r2SCAN molecular dynamics run on GaN(0001) with three Cl for every four top Ga atoms, one impact of a neutral 25 eV Ar atom, θ_i = 0°, aim point 0.1 Å off the centre of the largest gap between the top atoms, impact parameters 0.89 Å to Ga (0.1 Å below the top) and 0.96 Å to N (0.7 Å below the top), T = 0 K (remark: one trajectory, not a mean) finished: max. Ar depth relative to the highest host atom (positive below, negative above) = -0.71 Å, distance of closest approach between the projectile and any Cl atom = 2.29 Å, distance of closest approach between the projectile and any Ga atom = 1.63 Å, distance of closest approach between the projectile and any N atom = 1.97 Å, highest single-atom nitrogen recoil energy in the target = 1.41 eV, highest single-atom gallium recoil energy in the target = 5.81 eV